Calculated properties

Zn$_4$AgLiAu$_6$ in #139 / r2SCAN / crystallographic density D$_x$ 13.52 g/cm³ / mean nearest-neighbour distance 2.714 angstrom / average distance from Ag to its 12 nearest neighbors 2.923 angstrom / average distance from Li to its 12 nearest neighbors 2.923 angstrom
SnGa$_2$ZnN$_4$ in #121 / r2SCAN / crystallographic density D$_x$ 6.368 g/cm³ / mean nearest-neighbour distance 1.982 angstrom / a-axis lattice constant 4.608 angstrom / c-axis length 9.324 angstrom / Sn-site bond length averaged over the 4 nearest neighbours 2.060 angstrom